Calculated properties

TaNb2N3 (R32)
functional: PBE0
remark: doubtful: the k-points may have missed a band edge, or a crossing of bands
calculated bandgap: 0.64 eV